First-principles data

crystal & symmetry & system & functional & remark & result \\
\hline
gaseous MoCp2 & - & name: bis(cyclopentadienyl)molybdenum & G0W0@ωB97X-D3(BJ)//ωB97X-D3(BJ) & not checked against measurements & ionisation energy of occupied level 13, counted from the highest, degenerate levels grouped 17.8 eV; ionisation energy of occupied level 14, counted from the highest, degenerate levels grouped 22.3 eV; ionisation energy of occupied level 15, counted from the highest, degenerate levels grouped 26.6 eV; ionisation energy of occupied level 16, counted from the highest, degenerate levels grouped 26.9 eV \\
O₂ adsorbed on hydroxylated MgO(111), with 13.1 bridging OH per nm² & - & adsorbed without dissociation, 1.09/nm² & rev-vdW-DF2//r2SCAN+rVV10 & not checked against measurements; the gap nearly closes, so it's sensitive to the cell and method & ΔE_ads (negative means binding) -0.15 eV \\
hexagonal gallium mononitride & - & beryllium-calcium pair (Beᵢ–Ca_Ga), charge +1, C1 but nearly Cs symmetry, local vibrational mode: the 2nd highest of 9 found about its light atoms & PBEsol at r2SCAN's lattice & further local modes may be missing & harmonic vibrational frequency 815 cm-1 \\
[Bi(C₂H₃N₃)₂(H₂O)₆]³⁺(aq) & - & square antiprismatic, singlet, ligand bound by 2 ring N, protonated at ring N ×2; ligand, in any protonation state: 1,2,4-triazole & B3LYP-D4/C-PCM with no outer waters & - & shortest bond length from Bi to the ligand's ring N 2.475 Å; longest bond length from Bi to the ligand's ring N 2.483 Å; shortest Bi–O(aqua) bond length 2.492 Å; longest Bi–O(H2O) bond 2.606 Å \\
Zn segregant at the Ta-terminated Rh(111)/WC-type TaN(0001) coincidence interface & - & solute coverage 1 atom per 1.00 nm², 16:13 coincidence cell, 13.9° rotation, TaN strained 1.5% and 1.5% & r2SCAN meta-GGA & not checked against measurements; an idealized interface, with no sites tried inside the TaN & impurity segregation energy from substitutional solution in bulk rhodium, energetically most favourable site (negative if bound) -0.15 eV \\
zinc-blende gallium monophosphide & F-43m, No. 216 & rhodium-for-gallium substitution (Rh_Ga), most favourable atomic arrangement for each defect charge & HSE06 hybrid DFT & the spin is unsure; not checked against measurements & ΔEf (q = -1, EF = E_VBM) at a hydrostatic volume change ΔV/V0 = -1.5% -20 meV; ΔEf (q = -1, EF = E_VBM) at a hydrostatic volume change ΔV/V0 = +1.5% 19 meV; change in defect formation energy at -2% biaxial strain in the (001) plane, most favorable orientation, charge state -1, Fermi level at the VBM -118 meV; change in defect formation energy at +2% biaxial strain in the (001) plane, most favorable orientation, charge state -1, Fermi level at the VBM -114 meV; ΔE_form (-1% strain, uniaxial stress ∥ [110], q = -1, EF at VBM, most stable orientation) -68 meV; ΔE_form (+1% strain, uniaxial stress ∥ [110], q = -1, EF at VBM, most stable orientation) -28 meV \\
single nickel adatom at the B-type step edge, with its triangular microfacet, on platinum (111) & - & - & transition-state theory on RPBE with PBEsol's prefactor & the same calculation in r2SCAN+rVV10 missed its lab check on barriers & hopping rate per path along the step edge, at its foot, at 25 °C 3e+07 s⁻¹; hopping rate per path along the step edge, at its foot, at 100 °C 2.8e+08 s⁻¹; hopping rate per path along the step edge, at its foot, at 250 °C 3.6e+09 s⁻¹; hopping rate per path along the step edge, at its foot, at 400 °C 1.5e+10 s⁻¹ \\
aqueous reaction TiF₃-NH₂ + F⁻ (Ti–N cleavage, cluster model of an oxidized Ti nitride surface) & - & 1 M etchant, 3 more waters treated explicitly, bond from the metal to the incoming group forms first & DLPNO-CCSD(T)/CBS//B3LYP-D4 plus ωB97M-V/SMD solvation & this method missed its lab check; the change with temperature is unreliable; the metal has fewer neighbors than in many solids, so may react far more easily than its film; the metal may hold too few waters; ωB97M-V's barriers on metals are below measured ones & common logarithm of the transition-state theory (TST) rate per bond per second in 1 molar etchant at 80 °C 4.1 \\